{"compound": "aqueous oxidation of the Si-Si bond of SiH2(NH2)-SiH3 (a cluster model of silicon-rich nitride) by H2O2", "system": "stepwise oxidation mechanism, 3 additional explicit waters, etchant concentration 1 mol/L", "method": "ωB97M-V/SMD//B3LYP-D4", "remark": "this method missed its lab check; probably overstates the barrier, as another protonated group would leave first; probably too high, as this functional overestimates saddles with a long O-O bond", "Gibbs energy barrier at 25 °C (largest rise from the reactants or any minimum reached first) [kJ/mol]": 65.4, "log10 of the Eyring rate per bond in s⁻¹ (25 °C, 1 mol/L of etchant)": 1.3}
{"compound": "interstitial Co in amorphous As2Se3", "system": "q = +3, average of the lowest-energy sites of the cells", "method": "r²SCAN", "remark": "a learned potential made the glass; charge or spin leaves the guest in some cells; the guest binds to a flaw of the glass in some cells", "Bader charge of Co [e]": 0.65, "net spin moment [μB]": 1}
{"compound": "otherwise adsorbate-free Si0.5Ge0.5(001) 2×1 surface, epitaxially strained to Si (−2.0%)", "system": "reaction GeH3* → GeH2* + H* (decomposition of an adsorbed fragment; the group's H moves to a surface Si atom that is three or more bonds from its site, and its Ge atom bonds to a surface Ge atom that is two bonds from its site) at the two atoms of one dimer (Si-GeH3 and Si-H), lateral cell area of 2.36 nm²", "method": "r2SCAN+rVV10", "remark": "a state with two lone dangling bonds may have a lower, spin-polarized form; one random arrangement of the alloy; the reference surface relaxed to a lower form", "length of the new H-Si bond in the product [Å]": 1.49, "length of the new Ge-Ge bond in the product [Å]": 2.53}
{"compound": "dicobalt hexacarbonyl tert-butylacetylene adsorbed on fluorinated rutile TiO2(110), with 5.2 terminal F and 5.2 bridging F per nm²", "system": "intact molecule, surface coverage 0.65 nm^-2", "method": "RPBE-D3//r2SCAN+rVV10", "remark": "not checked against measurements; its spin isn't that in which it was relaxed; the gap nearly closes, so it's sensitive to the cell and method; depends on the slab's thickness; the surface is metastable, as it has a lower form", "adsorption energy (negative if bound) [eV]": -0.95}
{"compound": "CH3O on the (321) surface of molybdenum precovered with 2.7 CH2CHCH2 species per nm²", "system": "lateral cell area: 1.11 nm²", "method": "rev-vdW-DF2", "remark": "the layer rearranges into a higher form than its reference, and a lower one may exist", "shortest bond from adsorbate O to surface Mo [Å]": 2.10, "C-H bond length within the adsorbate [Å]": 1.10, "C-O bond length within the adsorbate [Å]": 1.43}
{"compound": "HF/H3O⁺ cleavage of the Si-O bond in Si(CF3)(OH)2-OSiH3, a cluster model of a low-k film or silane monolayer, in aqueous solution", "system": "reactants plus 3 explicit H2O, preformed etchant complex conc. 1 M, associative mechanism", "method": "ωB97M-V/C-PCM//B3LYP-D4", "remark": "this method missed its lab check; the change with temperature is unreliable", "log10 of the Eyring rate per bond in s⁻¹ (80 °C, 1 mol/L of preassociated etchant)": 4.1}
{"compound": "diamond-cubic Ge", "space_group": "Fd-3m", "system": "N on Ge's site next to a vacancy of Ge, at the measured lattice, charge -1", "method": "r²SCAN", "remark": "the ground state's spin is unsure", "Bader charge of Ge (mean over 3 atoms 2.6 Å from the defect's centre) [e]": 0.50, "Bader charge of Ge (one atom 2.9 Å from the defect's centre) [e]": 0.01, "Bader charge of Ge (mean over 2 atoms 3.0 Å from the defect's centre) [e]": 0.07, "Bader charge of Ge (mean over 2 atoms 3.9 Å from the defect's centre) [e]": -0.02, "Bader charge of Ge (mean over 4 atoms 4.0 Å from the defect's centre) [e]": 0.00, "Bader charge of Ge (mean over 3 atoms 4.2 Å from the defect's centre) [e]": -0.02}
{"compound": "zinc-blende GaAs", "system": "As_Ga–B_Ga center, charge 0, Cs symmetry, local vibrational mode: the 2nd highest of 3", "method": "RPBE at r2SCAN's lattice", "harmonic wavenumber (64-site cell, one k-point) [cm-1]": 538}
{"compound": "W on Ga's site with added H near the interface of amorphous Al2O3 on β-Ga2O3(-201)", "system": "0.3 Å into the β-Ga2O3 from interface 1", "method": "r²SCAN", "remark": "one site in one model; not checked against measurements", "binding energy (positive if bound) relative to a free H atom (charge +1 before and after) [eV]": 2.24, "binding energy (positive if bound) relative to a free H atom (charge 0 before and after) [eV]": 2.90, "binding energy (positive if bound) relative to a free H atom (Fermi level at the CBM of β-Ga2O3) [eV]": 2.24}
{"compound": "monoclinic HfO2", "space_group": "P21/c", "system": "Lu_Hf–Nb_Hf center, lowest formation energy configuration for each q", "method": "HSEsol", "remark": "the supercell may bias an open shell's anisotropy; not checked against measurements", "slope of the formation energy with tensile biaxial strain in the (001) plane (charge +1, Fermi level at the valence band top) [meV/%]": -21, "slope of the formation energy with tensile strain under uniaxial stress along [100] (charge +1, Fermi level at the valence band top) [meV/%]": 12}
{"compound": "interstitial Ni in amorphous ZrSiO4", "system": "total charge +2, EF halfway between the band edges, sample mean over cells with the metal at each cell's lowest-energy site", "method": "DD-PBE0 on r2SCAN geometries", "remark": "not checked against measurements; a learned potential made the glass", "solution energy (against a free Ni atom) [eV]": -4.42}
{"compound": "F-covered AlN(0001) having three F atoms for each four uppermost Al, at an adsorbed HF coverage of 1.0 nm⁻²", "system": "reaction HF(g) → HF(surface, split or whole), A = 1.00 nm² per surface cell", "method": "rev-vdW-DF2//r2SCAN+rVV10", "remark": "not checked against measurements; a rebuilt layer, which a real surface needn't reach; the polar slab has an unscreened field", "mean reaction energy (from zero up to this coverage) [eV]": -1.50}